DFT results

AlSbTeZn (101̄1) (R3m, rhombohedral); r2SCAN+rVV10 (remark: may be polar); surface formation energy 0.80 J m⁻²
Cu4CdZnGe2O8 (P1), (101) surface; r2SCAN meta-GGA (remark: may be polar); surface formation energy 0.66 J m⁻²
KCu2Sb (P-3m1); vdW-DF3-opt2; formation energy per atom -0.10 eV/atom
Bi₂O₆Y (105) (I4/mmm, tetragonal); r2SCAN+rVV10 (remark: perhaps lowered by a distortion); surface formation energy 0.82 J m⁻²
N₄O₃Sc₇ (R3̄m, rhombohedral); r2SCAN meta-GGA; formation energy per atom -2.70 eV/atom
CdKNaTe₂ (P3m1, trigonal); r2SCAN+rVV10; B0 23 GPa
NaLi2Al3Sb2Te2Br2 (Pmc21); DD-RSH-CAM with spin-orbit coupling; theoretical DD-RSH-CAM direct–fundamental gap difference Eg,dir − Eg 0.04 eV
SeTeW (R3m, rhombohedral); r2SCAN+rVV10; shear modulus of elasticity 34 GPa; E-modulus 81 GPa
TaSi4N7 (P63mc); r2SCAN meta-GGA; shear modulus of elasticity 135 GPa; E-modulus 341 GPa
ReSi₁₅Ta₄₈ (P1, triclinic); r2SCAN meta-GGA; calculated density 14.29 g cm⁻³; energy relative to competing phases 33 meV per atom; cohesive energy 7.62 eV/atom; DOS(EF) 0.57 per eV per atom
AlGa₂P₃ (Cc, monoclinic), ion: H, by: interstitial, charge: 1, directions: 1; r2SCAN (on a learned potential's structures, which DFT didn't relax again where its forces were small, with any size correction from that potential's own relaxations); migration barrier for interstitial H⁺ along the easiest path 0.64 eV
Cr₇GaN₃₂TaZn₂₃ (100) (Cm, monoclinic), spin polarisation off; r2SCAN meta-GGA; surface formation energy 1.43 J m⁻²
BaCa9Ir20 (P-3m1); r2SCAN meta-GGA; shear modulus of elasticity 72 GPa; E-modulus 190 GPa
AcB₆ (Pm3̄m, cubic); revTPSS; net magnetic moment μ 0.00 Bohr magnetons per atom
As₈P₂₄PbSn₁₅Zn₁₆ (P1, triclinic); r2SCANh; theoretical electronic band gap 1.37 eV
BiRh₃Te₂ (Cmcm, orthorhombic); r2SCAN+rVV10; shear modulus of elasticity 44 GPa; E-modulus 118 GPa